With DFT-LDA, we obtain for ZrSi2O6 (C222) (biaxially strained by +2.4% in the (001) plane, cell otherwise fixed) a mean electron effective mass of 0.66 m_e.
Calculations on Mo2Se3Te (Imm2) with DFT-LDA yield a mean electron effective mass of 0.73 m_e.
With vdW-DF2, we obtain for Zn2TiSnO6 (R3) ([0001] axis strained uniaxially by +1%) a mean electron effective mass of 1.26 m_e.
With r2SCAN meta-GGA, we obtain for a two-dimensional crystal of In3GaSe3S (strained +2.4% along both in-plane axes) a mean electron effective mass of 0.20 m_e.